First-principles data

Task: estimate the harmonic transition-state theory on r2SCAN+rVV10//rev-vdW-DF2 result for the reaction Rh(CH2CHCH2)(CO)2* → Rh(CH2CHCH2)(CO)* + CO* on Si-terminated MnP-type RhSi(011) (axes b < a < c) precovered with 7.6 I per nm² (surface cell area 1.58 nm²) (remark: the same calculation in rev-vdW-DF2 missed its lab check on clean surfaces' barriers; may be too fast, as any rise to the separated fragments isn't counted).
Answer: base-10 logarithm of the reaction probability per incident gas molecule at 300 °C, if not blocked by the layer -8.2

Q: What does r²SCAN give for nickel on the gallium sublattice at the Ga core of a vacancy-type Frank partial in cubic GaAs [F-43m] (Burgers vector b = 1/3⟨111⟩, dislocation line ∥ ⟨110⟩, stacking fault plane (111), most stable core found, defect spacing along the line 16.0 Å)?
A: The d_NN(Ni), bulk, q = -1 is 2.35 Å, the Lowdin charge of Ni, bulk defect in charge state -1 is 0.81 e and the m_Hirshfeld(Ni) in the bulk, q = -1 is 1.25 μB.

Task: estimate the r²SCAN result for an O atom (bonded to 1 In, 1 Ga and 1 Zn; 3.72 Å from the defect) at an O vacancy holding one H (charge -1; as H on metal; the missing O was bonded to 2 In and 1 Ga; nearest metals Ga at 2.0 Å, In at 2.4 Å, In at 2.4 Å, Zn at 3.1 Å and Ga at 3.1 Å) in a-InGaZnO (In:Ga:Zn = 2:1:3) (remark: such values missed their lab check; a learned potential made the glass; it may ionize in a larger cell; metals trap two of the electrons, and in HSE06 such forms are almost never as stable as charge +1; includes a lasting rearrangement of the glass).
Answer: ¹⁷O quadrupolar coupling constant C_Q 4.59 MHz and asymmetry parameter of the nuclear quadrupole interaction 0.13

Q: What does r2SCAN+rVV10//rev-vdW-DF2 give for CHN(C)CHCHN(a) → CHCHN(a) + CHNC(a), CoSi2(110), Co/Si termination (remark: not checked against measurements; the surface itself rearranges)?
A: The reaction energy E_rxn, non-interacting separate adsorbates is -0.54 eV.

Q: What does HSE give for Sn at the Y position (Sn_Y) in cubic Y2O3 [Ia-3] (charge -2, spin 1/2, on the Y site with 6 O at a mean 2.28 Å, about C3 symmetry, nucleus: O with 4 Y at 2.25 to 2.29 Å, 3.83 Å from the atom with the most spin, mean of 3 alike) (remark: this charge is never the stable one)?
A: The a_iso(¹⁷O) is -10.9 MHz, the electron–nuclear dipolar coupling constant T for ¹⁷O (A∥ = A_iso + 2T) is -2.62 MHz, the ¹⁷O quadrupolar coupling constant C_Q is -0.80 MHz, the nuclear quadrupole coupling asymmetry η is 0.38, the spin-up minus spin-down electron count in the atom's Voronoi cell is 0.044 electrons and the atomic s spin population ρ_s (PAW sphere) is 0.001 electrons.

Q: What does r2SCAN ΔSCF on HSE06 geometries give for an O atom (bonded to 3 Al at 1.82 to 1.97 Å; 3.2 Å from the defect's centre; 2.3 Å into the amorphous Al2O3 from the interface) at an O vacancy with added Cl (charge +1; 2.1 Å into the amorphous Al2O3 from the interface) in a stack of bixbyite In2O3(001) capped with amorphous Al2O3 (remark: atoms' shifts narrowly missed their lab check; one small model of the interface; includes a wider rearrangement of the stack)?
A: The ΔE_B(O 1s) relative to the same atom in the defect-free system is 0.52 eV.

Q: What does HSE06-D3(BJ)//r2SCAN+rVV10 give for the etch step SOCl2(g) → Cl (on 1 Cu) + SOCl (on 3 Cu), with the surface's Cu-Cu and Cu-Cu formed, and Cu-Cu, Cu-Cu, Cu-Cu and Cu-Cu parted (SOCl2 breaking its S-Cl bond) on (111) face of Cu2O with no preadsorbed species (1.24 nm² surface cell) (remark: not checked against measurements; its electronic state is in doubt; the surface is metastable, as it has a lower form)?
A: The reaction energy ΔE_r (product relative to isolated reactants) is -1.88 eV.

Q: What does HSE give for an Y–Si defect pair (Y_La–Si_La) in hexagonal La2O3 [P-3m1] (charge 0, spin 1/2, about Cs symmetry, nucleus: La with 7 O at 2.39 to 2.88 Å, 3.69 Å from the atom with the most spin, mean of 2 alike) (remark: this charge is never the stable one; the isotropic part lacks core polarization)?
A: The lanthanum-139 principal hyperfine constant closest to zero is 17.2 MHz, the middle eigenvalue of the ¹³⁹La hyperfine interaction tensor (ordered by absolute value) is 18.3 MHz and the largest-magnitude principal value of the HFC tensor A(¹³⁹La) is 46.6 MHz.

Task: estimate the rev-vdW-DF2 result for Sc in place of one Si atom 0.4 Å below the Si-terminated ZrSi2(021) surface (axes c < a < b) (remark: this method missed its lab check on pure metals; run without spin, though it may be magnetic).
Answer: substitution energy of Sc for Si relative to bulk Sc and bulk Si 0.42 eV and seg. energy (ref. like site at depth 5.3 Å, negative favors this site) -1.08 eV

Task: estimate the G0W0@ωB97X-D3(BJ)//ωB97X-D3(BJ) result for gaseous BH2(SiMe3) (name: (trimethylsilyl)borane).
Answer: electron binding energy of occupied level 7, numbered downward from the highest with degenerate levels taken together 15.3 eV and electron binding energy of occupied level 8, numbered downward from the highest with degenerate levels taken together 17.5 eV

Q: What does rev-vdW-DF2 give for the reaction Al(CH3)2Cl2* + RuCl3* → Ru(CH3)Cl3* + Al(CH3)Cl2* on the Al/Ru-terminated RuAl(110) surface (remark: this method missed its lab check; a bond is so stretched that an adsorbate may be little more than its pieces; close to its periodic image, so may depend on the cell's size; only an estimate, as no saddle converged)?
A: The ΔE‡ from the separately adsorbed reactants is 0.06 eV.

Q: What does HSE06 ΔSCF give for an added P atom (bonded to 1 O at 1.69 Å and 2 Ge at 2.40 to 2.44 Å; 0.3 Å into the Ge from the interface) at a Ge dangling bond (backed by two Ge and one O) with P in place of the Ge (charge 0; 0.3 Å into the Ge from the interface) in a stack of HfO2 film on the Ge(001) substrate (remark: atoms' shifts narrowly missed their lab check; one small model of the interface; includes a wider rearrangement of the stack)?
A: The P 2p3/2 BE (vs. Ge VBM, calibrated to one measured peak) is 130.08 eV.

Task: estimate the DFT-LDA result for polar orthorhombic (Pca21) ZrO2 with Be on 3.12% of the cation sites and compensating vacancies on 1.56% of the O sites ((111) film at 0% biaxial strain, one quasi-random Zr31BeO63 cell, uniform polarization reversal with oxygen crossing the cation planes, through Pbcm) (remark: the same calculation in r2SCAN+rVV10 missed its lab check; real films switch at far lower fields).
Answer: intrinsic E_c from the steepest slope of the path (forward) 24.1 MV/cm and intrinsic coercive field from max. dE/dP along the path, backward switching 13.9 MV/cm

Task: estimate the r2SCAN+rVV10//rev-vdW-DF2 result for the reaction CH2CH* → CH2* + CH* on Si-terminated HfSi(210) (axes b < c < a) (remark: the same calculation in rev-vdW-DF2 missed its lab check).
Answer: activation barrier relative to the adsorbed reactant 1.75 eV

Q: What does r²SCAN give for the 13 O atoms (those within 4 Å of the defect) at an O vacancy (charge 0; the missing O was bonded to 4 Zn; nearest metals Zn at 1.6 Å, Zn at 1.6 Å, Zn at 1.7 Å, Zn at 2.1 Å and Ga at 3.5 Å) in a-InGaZnO (In:Ga:Zn = 5:1:6) (remark: not checked against measurements; a learned potential made the glass)?
A: The mean O 1s ΔBE (initial state, same atoms, defective minus defect-free) is -0.09 eV.

Task: estimate the B2GP-PLYP-D3(BJ)//ωB97X-D3(BJ) result for the gas-phase dissociative electron attachment e⁻ + AsMe2(OSiMe3) → AsMe2 + OSiMe3⁻ (remark: not checked against measurements).
Answer: thermodynamic threshold (T = 0 K) 0.87 eV

Q: What does r2SCAN+rVV10 give for initially bare Pd(111), after adsorbing 11.4 Cl per nm² (0.79 nm² cell) (remark: a rebuilt layer, which a real surface needn't reach; its electronic state is in doubt; r2SCAN+rVV10's magnetism here may be an artefact)?
A: The mean Bader charge before modification of surface Pd bonded to 1 Cl of the added atoms is -0.03 e, the ⟨q_Bader⟩ after modification, surface Pd coordinated by 1 added Cl is 0.16 e, the mean interatomic distance, prior to modification, along the Pd–Pd back bonds that stay intact, for surface Pd binding 1 added Cl is 2.754 Å and the avg. Pd-Pd back bond length, modified surface, intact bonds, surface Pd with 1 added Cl is 2.754 Å.

Q: What does HSE give for Sr on W's site in WO3 [P21/c] (with the pure elements as reservoirs) (remark: a hybrid suits this metal reservoir poorly; not checked against measurements)?
A: The defect formation enthalpy with the Fermi energy at midgap is 6.04 eV, the energetically most favorable charge state, Fermi level halfway between VBM and CBM is 0.00 e, the formation energy (charge +4, Fermi level at VBM) is 1.21 eV, the formation energy (charge +2, Fermi level at VBM) is 3.19 eV, the formation energy (charge 0, Fermi level at VBM) is 6.04 eV and the formation energy (charge -2, Fermi level at VBM) is 9.42 eV.

Q: What does RPBE//rev-vdW-DF2 give for CHOH* → CH* + OH* on the Sc/Si-terminated ScSi(010) surface (lattice parameters c < a < b)?
A: The activation barrier relative to the adsorbed reactant is 0.10 eV.

Q: What does r2SCAN+rVV10 give for an uncharged 180° domain wall in an SnS-type monolayer of GeS (at -2% strain along the armchair axis with the other axis held, started between two rows, two walls per 6 cells) (remark: not checked against measurements; the wall may be at a saddle, and functionals differ widely)?
A: The domain wall formation energy (< 0 when stripe domains are lower in energy) is 177.88 meV/Å and the maximum polar displacement between domain walls normalized to the single-domain value is 1.04.

Q: What does PBEsol on r2SCAN geometries give for tin in place of an titanium atom in amorphous Ti47N33O20 (mean value over the sites sampled) (remark: not checked against measurements; a learned potential made the glass; some hops don't start from their lowest state; sites were chosen for an easy hop of the host's atom)?
A: The migration barrier into a neighboring Ti vacancy is 0.55 eV.

Task: estimate the optB88-vdW//rev-vdW-DF2 result for SiH2I2* dissociation to SiH2I* and I* on the Co/Si-terminated CoSi(100) surface at a preadsorbed CH2CHCH2 coverage of 3.4 nm⁻² (surface cell area 1.17 nm²) (remark: the same calculation in rev-vdW-DF2 missed its lab check on clean surfaces' barriers; the layer rearranges into a higher form than its reference, and a lower one may exist; it may split as it lands; the barrier may be too high, as the path starts above the reactants' lowest state).
Answer: activation barrier relative to the adsorbed reactant 0.67 eV

Q: What does r2SCAN+rVV10 give for an F atom (bonded to Al of the surface; accepting 2 H bonds from O) of reacted HF (split into F (on Al) and H (on O)) on α-Al2O3(1-102) after hydroxylation, with 4.1 OH/nm² in terminal and 4.1 OH/nm² in bridging positions (at a coverage of 0.82/nm²) (remark: other products may be lower)?
A: The adsorbate–surface F–Al bond length is 1.75 Å, the shortest H···acceptor distance among hydrogen bonds accepted from O is 1.79 Å and the height relative to the topmost heavy atom of the surface before adsorption is 0.0 Å.

Q: What does optB88-vdW//rev-vdW-DF2 give for SiH4 adsorbed on Si-terminated IrSi(011) (axes b < a < c) precovered with 4.4 PF3 per nm² (surface cell area 1.57 nm²) (remark: the same calculation in rev-vdW-DF2 missed its lab check on clean surfaces; an adsorbed state may be short-lived)?
A: The E_ads − E_ads(clean surface), positive if weaker is -0.07 eV.

Task: estimate the harmonic transition-state theory on optB88-vdW//rev-vdW-DF2 result for the reaction SiBrN(CH3)2* → SiN(CH3)2* + Br* on Si-terminated Mo5Si3(110) (remark: the same calculation in rev-vdW-DF2 missed its lab check on barriers).
Answer: log10 of the forward rate constant in s⁻¹ at 200 °C 8.7, log10 of the forward rate constant in s⁻¹ at 300 °C 9.5, log10 of the forward rate constant in s⁻¹ at 400 °C 9.9 and common logarithm of the rate constant of the back reaction in s⁻¹ per site, at 300 °C and unit coverages 4.0

Q: What does HSE06-D3(BJ)//r2SCAN+rVV10 give for the reaction H2(g) + Cl* → H* + HCl(g) (exchange with a surface group; the molecule's H atom bonds to the surface group's Cl atom, and the rest of the molecule stays on the surface) at a surface Al atom on otherwise uncovered (110) surface of AlSb (neighbouring Sb capped by H, 1.61 nm² simulation cell) (remark: not checked against measurements)?
A: The barrier height with respect to the start of the path is 1.83 eV, the transition state energy with respect to the isolated reactants is 1.68 eV and the effective energy barrier including the desorption step (largest climb from any state to any later state) is 1.83 eV.

Task: estimate the B2GP-PLYP-D3(BJ)//ωB97X-D3(BJ) result for the reaction Cr(C6H6)(g) + e⁻ → Cr⁺(g) + C6H6(g) + 2e⁻ (remark: not checked against measurements).
Answer: thermodynamic threshold (T = 0 K) 7.02 eV

Q: What does r²SCAN give for Rh at the Al position (Rh_Al) in tetragonal TiAl3 [I4/mmm] (lowest-energy inequivalent site, rich limits bounded by the elemental phases or spontaneous vacancy formation, competing compounds not considered) (remark: not checked against measurements)?
A: The dissolution energy of Rh from bulk Rh (Ti-rich) is -0.82 eV and the dissolution energy of Rh from bulk Rh (Al-rich) is -0.24 eV.

Task: estimate the HSE06 on r2SCAN+rVV10 geometries result for non-polar orthorhombic (Pbcn) HfO2 with Y on 3.12% of the cation sites and P on 3.12% of the cation sites (stress-free, one quasi-random Hf30YPO64 cell) (remark: not checked against measurements).
Answer: highest occupied state relative to that of the ferroelectric Pca2_1 phase (anion alignment) -0.36 eV and CBM relative to the polar Pca21 phase's CBM, anion-aligned -0.04 eV

Q: What does r²SCAN give for a Ga atom (bonded to 5 O; to 4 O without the defect; 3.84 Å from the defect) at an O vacancy (charge +2; the missing O was bonded to 3 Ga; nearest metals Ga at 1.8 Å, Ga at 1.9 Å, Ga at 2.6 Å, Ga at 3.2 Å and Ga at 3.3 Å) in amorphous Ga-Zn oxide (Ga:Zn = 5:1) (remark: not checked against measurements; a learned potential made the glass; includes a lasting rearrangement of the glass; without the cell's charged background, about 0.2 eV higher per unit of positive charge; with the core hole its sign may differ)?
A: The Ga 1s XPS binding energy shift (initial-state approximation) referenced to the mean of all Ga sites in the defect-free film is 0.20 eV and the initial-state ΔBE(Ga 1s) vs. the same atom without the defect is 0.20 eV.

Q: What does DD-r2SCAN give for Cu at the Hf position (Cu_Hf) in tetragonal HfSiO4 [I41/amd] (overall spin moment 3 μB when the defect charge is 0, 2 μB when it is -1) (remark: the same atoms are lower as another defect; the spin is unsure)?
A: The mass-weighted displacement ΔQ between charge states 0 and -1 is 2.71 amu^½ Å and the maximum displacement of any atom between the q = 0 and q = -1 geometries is 0.15 Å.

Task: estimate the optB88-vdW//rev-vdW-DF2 result for the reaction SiH3Cl* → SiH2Cl* + H* on Ni-terminated δ-Ni2Si(100) (axes b < a < c) precovered with 13.4 Si per nm² (1.05 nm² cell) (remark: the same calculation in rev-vdW-DF2 missed its lab check on clean surfaces' barriers; the surface itself rearranges; it binds differently on the clean surface).
Answer: transition-state destabilization relative to the clean surface, both energies referenced to the gas (positive = less stable) 1.86 eV